At the DFT (r2SCAN) level, Ga at the coincidence interface of Cu(111) with cubic (3C) SiC(111) terminated by Si (lowest-energy site, one solute atom per 0.72 nm², 13:9 surface unit cell match, twist angle 13.9°, SiC strain -1.4% and -1.4%) (remark: an idealized interface, with no sites tried inside the SiC) shows a smallest Ga-Si spacing around the Ga solute of 2.42 Å, a smallest Ga-Cu spacing around the Ga solute of 2.50 Å, a Bader partial charge of the Ga impurity atom of 0.07 e and an atomic volume of the Ga solute (Voronoi) of 12.6 Å3.

At the r2SCAN on HSE06 geometries level, iridium on the gallium site (Ir_Ga) in beta-Ga₂O₃ in No. 12 (charge +2, spin 1, on the Ga site with 6 O at a mean 2.00 Å, about Cs symmetry, nucleus: O with 1 Ir at 1.93 Å and 3 Ga at 1.94 to 2.22 Å, 1.93 Å from the atom with the most spin) shows a ¹⁷O NQCC of -3.80 MHz and a site spin magnetisation (Voronoi-cell integration) of 0.112 electrons.

According to DFT (r2SCAN), interstitial Co in amorphous GeSe (defect charge 0, ensemble average over cells) (remark: a learned potential made the glass; an electronic state is unsure; charge or spin leaves the guest in some cells) has a Bader charge of Co at the transition state of migration of 0.60 e, a total spin magnetic moment at the top of the migration barrier of 2 μB, a first-neighbor distance of Co at the saddle point for migration of 2.35 Å and an elastic strain energy of the glass network at the migration transition state of 1.27 eV.

According to PBEsol on r2SCAN geometries, Ag on Ni's site in amorphous Ni55W45 (mean over sites) (remark: not checked against measurements; a learned potential made the glass) has an E_f of the substitutional defect relative to bulk Ag and bulk Ni of 1.74 eV.

At the PBEsol on HSE06 geometries level, titanium on the gallium site (Ti_Ga) in GaAs (charge 0, spin 1/2, about D2d symmetry, nucleus: Ga with 4 As at 2.45 to 2.46 Å, 4.01 Å from the atom with the most spin, mean of 4 alike) (remark: a mean over unlike nuclei or directions; another electronic state than HSE06's) shows a site spin magnetisation (Voronoi-cell integration) of 0.007 electrons.

According to DFT (r2SCAN), Ag on Zn's site in zinc-blende ZnS in F-43m (net spin 1 μB at charge 0 and 0 μB at charge -1) (remark: this method missed its lab check) has a (0/−1) level relative to the valence band maximum of 0.40 eV and a (0/−1) level's depth below the conduction band minimum of 2.31 eV. Measurements on ZnS (phase not stated) find a defect level above the valence band of 0.8 eV (for Ag, acceptor, approximate) and a defect level above the valence band of 720 meV (for Ag, acceptor).

At the rev-vdW-DF2 level, an ordered monolayer of the silanetriol C6H3F5O3Si (O-H* + R-Si(OH)3 → O-Si(OH)2R* + H2O, R = pentafluorophenyl) on 4H-SiC(0001):OH, with a 1:1 ratio of OH to top-layer Si atoms (molecules packed at 4.07 per nm², 2 to a cell) (remark: this kind of calculation missed its lab check; on the hexagonally stacked one of this polytype's two terraces; the silanes aren't cross-linked) shows a height of the monolayer's topmost atom above that of the uncoated surface, excluding hydrogen atoms of 7.3 Å.

According to rev-vdW-DF2//r2SCAN+rVV10, the etch step *OH + *OH → *O + H2O(g) (H2O forming from OH and a neighbouring OH; once the site has reacted with 2 HCl) on bare rutile SnO2(110) (1.29 nm² cell) (remark: not checked against measurements; sensitive to the slab's thickness; the initial surface may have a lower form) has an activation energy of 2.14 eV and a backward activation energy E_a,b (adsorbed products as reference) of 0.69 eV.

At the DFT (r2SCAN) level, an O atom (bonded to 3 In and 1 Ga; 3.12 Å from the defect) at an O vacancy holding one H (charge +1; as H on metal; the missing O was bonded to 3 In; nearest metals In at 2.1 Å, In at 2.3 Å, In at 2.5 Å, In at 3.1 Å and In at 3.2 Å) in amorphous In-Ga-Zn oxide (In:Ga:Zn = 4:1:1) (remark: such values missed their lab check; a learned potential made the glass; the sign means little, as η is near 1) shows a ¹⁷O quadrupolar coupling constant C_Q of -1.92 MHz and a quadrupolar asymmetry parameter η_Q of 0.91.

At the harmonic transition-state theory on RPBE//rev-vdW-DF2 level, the reaction H2O2* → 2 OH* on Ir(111) precovered with 1.9 hfac per nm² (1.61 nm² cell, hfac: hexafluoroacetylacetonate) (remark: the saddle has no imaginary mode on a rigid slab; any barrier to entering the layer is left out; the saddle is mainly another motion than the bond's breaking) shows a common logarithm of the reaction probability per surface collision from the gas phase at 300 °C, layer blocking not included of -8.1.

At the DFT (r2SCAN) level, an In atom (bonded to 6 O; 3.77 Å from the defect) at an O vacancy with one H 2.1 Å away (charge -1; as H on metal; the missing O was bonded to 3 Ga; the metals nearest to the vacant site are Ga at 1.7 Å, In at 1.7 Å, Ga at 2.7 Å, Ga at 3.3 Å and Ga at 3.4 Å) in amorphous In-Ga oxide (In:Ga = 1:1) (remark: such values missed their lab check, which had only other elements; a learned potential made the glass; metals trap two of the electrons, and in HSE06 such forms are almost never as stable as charge +1; includes a lasting rearrangement of the glass) shows a ¹¹⁵In quadrupolar coupling constant C_Q of 100 MHz and a quadrupolar asymmetry parameter η_Q of 0.47.

According to HSE06 ΔSCF on r2SCAN+rVV10 geometries, a Si atom (in SiH2; bonded to 2 H, and to 2 O of the surface) of reacted SiH2Cl2 (split into SiH2 (on O) and 2 × Cl (with no bond to the surface)) on (111) facet of MgO, hydroxylated to 13.1 bridging OH per nm² (surface concentration Γ = 1.09 nm⁻²) (remark: not checked against measurements; other products may be lower) has a Si 2p3/2 core-level shift (CLS) referenced to Si with 2 H and 2 Cl neighbors in the free SiH₂Cl₂ molecule of -4.13 eV.

At the transition-state theory on rev-vdW-DF2//r2SCAN+rVV10 level, the reaction O-Mn(EtCp)* + N2H4 → O-Mn(NHNH2)* + EtCpH (co-reactant's ligand exchange; following O-H* + Mn(EtCp)2 → O-Mn(EtCp)* + EtCpH; the grafted Mn is bonded to one O and one OH of the surface) on SiO₂(101) surface (α-cristobalite) bearing 4.9 OH/nm² as single silanols (1.63 nm² surface cell) (remark: r2SCAN+rVV10 missed its lab check on barriers; the products lie above the transition state) shows a log10 of the rate coefficient in s⁻¹ for crossing the barrier out of the adsorbed state at 300 °C of 5.5 and a log10 of the rate coefficient in s⁻¹ for crossing the barrier out of the adsorbed state at 400 °C of 6.5.

According to r2SCAN on HSE06 geometries, ruthenium on the aluminum site (Ru_Al) in AlN (charge -1, spin 1, about C3v symmetry, nucleus: N with 4 Al at 1.86 to 1.89 Å, 4.8 Å from the atom with the most spin, mean of 6 alike) (remark: the ground state is unsure) has a ¹⁴N nuclear quadrupole coupling constant of -0.41 MHz and a site spin magnetisation (Voronoi-cell integration) of 0.007 electrons.

At the LAK on r2SCAN geometries level, an O atom (bonded to 2 In and 2 Ga at 1.90 to 2.49 Å) in amorphous In-Ga-O with In:Ga = 1:2 (pristine, quenched model 6) (remark: such values missed their lab check; a learned potential made the glass) shows a ¹⁷O quadrupolar coupling constant C_Q of -3.23 MHz.

At the HSE06 on r2SCAN geometries level, a Zn atom (neighbours O at 1.93, 2.00 and 2.01 Å; H at 1.64 Å; nearest metal Zn at 2.93 Å; 1.64 Å from the defect) at an O vacancy holding one H (charge +1; as H on metal; the missing O was bonded to 4 Zn; nearest metals Zn at 1.8 Å, Zn at 2.1 Å, Zn at 2.7 Å, Zn at 2.8 Å and Ga at 3.5 Å) in amorphous In-Ga-Zn oxide (In:Ga:Zn = 1:3:6) (remark: such values missed their lab check; a learned potential made the glass) shows a C_Q(⁶⁷Zn) of -14.3 MHz and a quadrupolar asymmetry parameter η_Q of 0.34.

According to HSE06+D3(BJ), an O dangling bond (backed by three Hf) with Cl in place of the O near the interface of amorphous HfO2 on monolayer MoS2 (a-HfO₂ side of interface 2, d = 1.5 Å) (remark: one site in one model) has a total spin magnetization in charge state 0 of 0.00 μB, a Cl–Hf bond length, the shortest bond of the Cl atom, in charge state 0 of 2.576 Å and a net atomic charge on the Cl atom from IAO population analysis, charge state 0 of -0.32 e.

According to transition-state theory on RPBE//r2SCAN+rVV10, the etch step (*Si)SiF3 + H2O(g) → *SiH + SiF3(OH)(g) (H2O breaking the last Si-Si back bond; once the site has reacted with 2 F2) on (110)-oriented silicon in which every top surface atom carries one F atom (1.25 nm² surface cell) (remark: r2SCAN+rVV10 missed its lab check on barriers) has a log10 of the forward rate per vacant site (s⁻¹) from the gas at a reactant partial pressure of 1 Torr and 25 °C of -21.2, a log10 of the forward rate per vacant site (s⁻¹) from the gas at a reactant partial pressure of 1 Torr and 250 °C of -11.7 and a log10 of the forward rate per vacant site (s⁻¹) from the gas at a reactant partial pressure of 1 Torr and 600 °C of -6.5.

At the r2SCAN on HSE06 geometries level, silver on the gallium site (Ag_Ga) in GaN (charge 0, spin 1, about Cs symmetry, nucleus: Ga with 4 N at 1.92 to 1.95 Å, 3.85 Å from the atom with the most spin, mean of 2 alike) shows a C_Q(⁶⁹Ga) of -8.02 MHz and a site spin magnetisation (Voronoi-cell integration) of 0.004 electrons.

According to ωB97M-V//ωB97X-D3(BJ), the gas-phase dissociation NbCl5(NHMe2)⁺ (in loosely held pieces) → NbCl4(NHMe2)⁺ + Cl (remark: not checked against measurements) has a dissociation energy D_0 of 1.28 eV.

According to DFT (r2SCAN), a free-standing 0.79 nm diameter [0001] nanowire of Ti in P63/mmc (13 atoms per repeat) (remark: partly reconstructed from the ideal cut; magnetic here, unlike the bulk, perhaps spuriously) has an average change in bond distances from the unrelaxed bulk cut to the optimized geometry of -0.9 % and a maximum internuclear distance across the wire of 6.4 Å.

According to PBEsol on HSE06 geometries, a carbon–sulfur defect pair (C_O–S_O) in monoclinic HfO₂ in No. 14 (charge +1, spin 1/2, on the O site with 3 Hf at a mean 2.08 Å and the O site with 3 Hf at a mean 2.08 Å, about C1 symmetry, nucleus: Hf with 6 O at 2.03 to 2.27 Å, 1 C at 2.25 Å and 1 S at 3.22 Å, 2.25 Å from the atom with the most spin) (remark: the isotropic part lacks core polarization) has an isotropic hyperfine coupling constant of ¹⁷⁷Hf of 23.7 MHz and a ¹⁷⁷Hf dipolar HFC A_dip (A∥ = A_iso + 2A_dip) of 3.34 MHz.

At the hybrid DFT (HSE06) level, an yttrium–hydrogen defect pair (Y_Zr–Hᵢ) in monoclinic ZrO₂ in No. 14 (charge +1, spin 1/2, about C1 symmetry, nucleus: O with 3 Zr at 2.06 to 2.14 Å, 4.96 Å from the atom with the most spin) (remark: a lower, rearranged state exists) shows a ¹⁷O principal hyperfine coupling constant (smallest in magnitude) of 0.33 MHz, an oxygen-17 hyperfine interaction tensor eigenvalue with the middle absolute value of 0.57 MHz, a largest-magnitude principal value of the ¹⁷O hyperfine tensor of -10.7 MHz and a core spin-polarisation contribution to A_iso(¹⁷O) of 3.10 MHz.

At the HSE06-D3(BJ)//r2SCAN+rVV10 level, the reaction O-H* + Al(iPr)3 → O-Al(iPr)2* + C3H8 (first ligand exchange) on hydroxylated Al₂O₃(0001) of the α phase, with 15.3 bridging OH groups per nm² (1.37 nm² supercell) (remark: r2SCAN+rVV10 missed its lab check on barriers; the saddle covers only part of the step) shows an activation energy from the adsorbed state of 0.81 eV, a transition-state energy relative to the separated reactants of -0.91 eV, a reverse energy barrier from the product state before desorption of 2.43 eV and an effective activation barrier E_eff (maximum height of any state above any preceding state, desorption included) of 0.81 eV.